When Ti-site Ce in rutile titania (substitution level 1/8) is calculated with HSE06 (remark: doubtful: the cell isn't fully relaxed), the ΔE_sub is -0.18 eV. We ran optB88-vdW on CeCu2Si2 (space group I4/mmm) and found that its electronic density of states near the Fermi level (within about 0.4 eV) is 1.442 states/eV per atom. When Ca-site Ta in orthorhombic calcium zirconium oxide (12.5% Ta substitution) is calculated with r²SCAN, the computed maximum bandgap in the neighbourhood of the Fermi energy is 3.216 eV and the computed electronic gap between occupied and empty levels is 0.957 eV. When a neutral Pb vacancy (site 1 of 4) in Mg3Pb4S3Se4 (space group R3m) (42-atom cell, from the pure elements) is calculated with r²SCAN, the E_form is 1.91 eV. When Sr-site K in SrTa3O6 (space group R3m) (substitution level 1/5) is calculated with PBEsol, the electronic density of states near the Fermi level (within about 0.4 eV) is 0.413 states/eV per atom. When a neutral vacancy on the O sublattice (next to 1 Ge and 2 Hf) in Hf2SnGeO8 (space group C2/m) (supercell size: 36 atoms, reference: pure elements) is calculated with LAK (remark: doubtful: it includes the strain energy of another functional's geometry), the E_form is 5.65 eV. When Mg5La6Ag (100) (space group Cmmm) (t_film = 8.2 Å) is calculated with r²SCAN, the work function Φ is 3.20 eV. We ran rev-vdW-DF2 on Sr-site Y (12-fold site) in Sr2Ta2O7 (strontium pyrotantalate) (space group Cmcm) (substitution level 1/8) (remark: doubtful: it includes the strain energy of another functional's geometry) and found that its ΔE_sub is 0.84 eV. We ran rev-vdW-DF2 on Hf4SSe3Te4 (space group Pm) and found that its electronic density of states near the Fermi level (within about 0.4 eV) is 0.180 states/eV per atom. We ran HSE06 on the (001) surface of CuTa2O6 (space group P-1) (11.9 Å film) (remark: not the ground state) and found that its conduction band minimum below the vacuum level is 2.69 eV. When a (100) film of CsRbCaCl4 (~8 Å thick, outermost Ca replaced by Ba) is calculated with HSEsol, the conduction band minimum below the vacuum level is 1.37 eV. We ran r²SCAN on Zr3Ir2AuAl3 (10-10) (space group P-62m) (t_film = 6.3 Å) and found that its surface formation energy is 2.21 J/m2. We ran PBEsol on VSnS4 (space group Imma) and found that its enthalpy of formation is -0.60 eV/atom. We ran r²SCAN on Fr2LuAgBr6 (space group Fm-3m) and found that its lattice constant a is 11.22 Å. When V2MoPd (110) (space group P4/mmm) (t_film = 8.7 Å) is calculated with vdW-DF3-opt2, the work function Φ is 4.84 eV. When Ga6Se3S2 (space group C2/m) is calculated with vdW-DF2, the computed bandgap is 0.00 eV. We ran HSEsol on Ni4Pd (space group Immm) and found that its electronic density of states near the Fermi level (within about 0.4 eV) is 0.299 states/eV per atom, its spin polarization near E_F is -24.80 % and its max. atomic spin moment m_s is 0.963 Bohr magnetons. When a neutral vacancy on the I sublattice in K5PdO2I (space group P4/mmm) (36-atom simulation cell) is calculated with r²SCAN+D3(BJ), the total magnetic moment per cell is 1 Bohr magnetons and the max. atomic spin moment m_s is 0.010 Bohr magnetons. We ran r²SCAN+rVV10 on Ni substituting for Mn in NaMnSi2O6 (space group C2/c) (1 in 4) (remark: doubtful: it includes the strain energy of another functional's geometry) and found that its ΔE_sub is 2.48 eV. When stannite-type MgCu2SnSe4 is calculated with HSE06 (remark: doubtful), the computed maximum bandgap in the neighbourhood of the Fermi energy is 0.973 eV. We ran HSE06 on a sheet of YBr3 (yttrium(III) bromide) and found that its conduction band minimum below the vacuum level is 2.99 eV. When Mg-site Rh (site 1 of 2) in Mg2SiO4 (magnesium orthosilicate) (space group P-3m1) (substitution level 1/12) is calculated with r²SCAN, the lattice constant a is 5.954 Å, the c-axis length is 4.772 Å, the mean distance between the dopant and its 6 nearest neighbours is 2.252 Å and the relative change in volume per atom is 0.934 %. When MnFeNiGa (110) (space group F-43m) (t_film = 4.0 Å) is calculated with PBEsol, the work function Φ is 4.42 eV. We ran HSE06 on fergusonite gadolinium niobate (010) (t_film = 16.5 Å) and found that its max. atomic spin moment m_s is 6.939 Bohr magnetons.